SiO2/Si0.5Ge0.5(001) strained to Si, Si dangling bond (backed by two Si and one Ge, a model of the Pb1 centre) near the interface, 1.0 angstroms inside the Si0.5Ge0.5 from interface 1
functional: HSE06
remark: one site in one model
total spin magnetic moment (q = -1): 0.00 μB
closest-neighbor bond length of the Si atom, to another Si, charge state -1: 2.331 Å
intrinsic atomic orbital charge, Si atom, q = -1: -0.36 e

a-HfO2/a-InGaZnO4 interface with a nearby oxygen vacancy, 3-coordinated site (all Ga) in amorphous InGaZnO4, 4.0 Å away from interface 1
functional: HSE06
remark: one site in one model
total spin magnetic moment (q = +1): 1 μB
nearest Ga–Ga spacing across the vacancy for q = +1: 3.29 Å
largest Hirshfeld-projected spin on any one atom, an Ga atom, charge state +1: 0.41 μB